HSE06 run on Co2IrNb in P4/mmm, -0.8% biaxial strain parallel to (110) (remark: without LO-TO splitting) finished: highest phonon wavenumber at q = 0 (without LO–TO splitting) = 271 cm⁻¹
PBEsol run on Cl4CsH2Rb in I422 (remark: without LO-TO splitting) finished: highest phonon wavenumber at q = 0 (without LO–TO splitting) = 1017 cm⁻¹
r2SCAN run on LiMgPtP in F-43m (remark: without LO-TO splitting) finished: highest phonon wavenumber at q = 0 (without LO–TO splitting) = 360 cm⁻¹
PET-OMat-S (machine-learned potential) run on CuIn5S4Se4 in P-42m (remark: without LO-TO splitting) finished: highest phonon wavenumber at q = 0 (without LO–TO splitting) = 301 cm⁻¹